DFT results

With DFT (r2SCAN), we obtain for ScZr2Rh2 (space group Cmcm) an average partial charge on scandium by Bader partitioning of 1.49 e, an average partial charge on zirconium by Bader partitioning of 0.99 e and an average partial charge on rhodium by Bader partitioning of -1.74 e.
Calculations on Ta4Pd3S16 (space group C2/m, monoclinic) with r²SCAN+rVV10 yield a mean Bader basin volume V_Bader of Pd of 14.0 Å^3, a mean Bader basin volume V_Bader of Ta of 11.5 Å^3 and a mean Bader basin volume V_Bader of S of 22.5 Å^3.
Calculations on Ba3LaTi2O9 (space group P-3m1, trigonal) with DFT (r2SCAN) yield a mean Bader basin volume V_Bader of Ba of 23.1 Å^3, a mean Bader basin volume V_Bader of La of 17.5 Å^3, a mean Bader basin volume V_Bader of Ti of 7.0 Å^3 and a mean Bader basin volume V_Bader of O of 14.0 Å^3.
With r²SCAN+rVV10, we obtain for caesium hexachloroosmate (space group I4/mmm, tetragonal) an effective mass of electrons in the (001) plane of 32 m_0 and an electron effective mass m_e* along the c direction of 24 m_0.
Calculations on TlCu4F7 (space group Immm, orthorhombic) with DFT (r2SCAN) yield a DOS at E_F with SOC of 0.39 per eV per atom.
Calculations on ordered NbTe1.5S0.5 (space group P3m1, trigonal) with r²SCAN+rVV10 yield a niobium 4d density of states at the Fermi energy per eV per niobium atom of 1.03, a tellurium 5s density of states at the Fermi energy per eV per tellurium atom of 0.007, a tellurium 5p density of states at the Fermi energy per eV per tellurium atom of 0.12 and a sulfur 3p density of states at the Fermi energy per eV per sulfur atom of 0.30.
Calculations on Ce2PuO4Se (space group P4/mmm) with r²SCAN+U yield an energy above the convex hull of 5 meV per atom and a theoretical density of 8.02 g cm⁻³.
Calculations on Pt6Cu5Sn (space group Immm, orthorhombic) with DFT (r2SCAN) yield a closest Pt–Cu contact distance of 2.59 Å and a closest Pt–Sn contact distance of 2.71 Å.
With DFT (r2SCAN), we obtain for the 193Ir Mössbauer spectrum of Ni14IrGa (space group Amm2) an Ir isomer shift relative to Ir metal of 0.75 mm/s.
With DFT (r2SCAN), we obtain for ordered Ge0.75Si0.25 (space group P-4m2, tetragonal) a cell volume per atom of 22.0 Å3/atom.
Calculations on TlGa2Cl8 (space group C2/m, monoclinic) with hybrid DFT (HSE06) yield a computed minimum vertical gap between the valence and conduction bands of 0.96 eV and a bandgap calculated with spin–orbit coupling (SOC) of 0.92 eV.
With r²SCAN+U, we obtain for Mg2CrO4 (space group C2/c, monoclinic) a mean Bader basin volume V_Bader of Mg of 4.8 Å^3, a mean Bader basin volume V_Bader of Cr of 6.8 Å^3 and a mean Bader basin volume V_Bader of O of 14.0 Å^3.
Calculations on La2Rh4BiAs3 (space group P-4m2, tetragonal) with DFT (r2SCAN) yield a L* value of 73, a CIE a* of 2, a b* of 3 and a chroma in the CIE L*a*b* colour space of 3.
Calculations on HfNi2ZnSb2 (space group I-42d, tetragonal) with hybrid DFT (HSE06) yield a bandgap calculated with spin–orbit coupling (SOC) of 0.00 eV.
Calculations on CsGeBrF2 (space group P21/m, monoclinic) with r²SCAN+rVV10 yield an E_f of -2.18 eV atom⁻¹.
Calculations on CsCl-type erbium antimonide with r²SCAN+rVV10 yield a σ_abs/V for a small spherical nanoparticle in water at λ = 400–700 nm of 13 μm²/μm³ and a σ_abs/V for a small spherical nanoparticle in water at λ = 700–1350 nm of 13 μm²/μm³.
With r²SCAN+rVV10, we obtain for SrSb2F12 (space group P-1) a stiffness coefficient c45 of 2.7 GPa, a stiffness coefficient c46 of -0.9 GPa and a stiffness coefficient c56 of -5.9 GPa.
With r²SCAN+U, we obtain for LiAgMoCl6 (space group P-31c, trigonal) an E_f of -1.19 eV atom⁻¹.
With DFT (r2SCAN), we obtain for FePd2Pt (space group P4/mmm, tetragonal) a Fermi-level density of states of 0.67 per eV per atom.
Calculations on LaCoNi2 (space group R3m) with DFT (r2SCAN) yield a σ_abs/V for a small spherical nanoparticle in water at λ = 400–700 nm of 16 μm²/μm³ and a σ_abs/V for a small spherical nanoparticle in water at λ = 700–1350 nm of 4.4 μm²/μm³.
With r²SCAN with spin–orbit coupling, we obtain for S2BrCl (space group P1) a SOC-induced valence-band spin splitting of 70 meV and a conduction-band spin splitting of 5 meV.
With DFT (r2SCAN), we obtain for YPuS3 (space group Pnma, orthorhombic) a Pu magnetic moment of 4.70 Bohr magnetons.
Calculations on Ag2CdSiSe3S (space group Cm, monoclinic) with r²SCAN+rVV10 yield a bulk modulus divided by modulus of rigidity of 4.02, a longitudinal elastic wave velocity (v_l) of 3.72 km/s, a transverse elastic wave velocity v_t of 1.61 km/s, a Debye-averaged speed of sound of 1.81 km/s, a Debye temp. of 186 K and an amorphous limit of the lattice thermal conductivity of 0.46 W m⁻¹ K⁻¹.
Calculations on EuRu2Si2 (space group I4/mmm, tetragonal) with r²SCAN+U yield a mean local plus induced spin moment per Eu atom of 7.14 Bohr magnetons.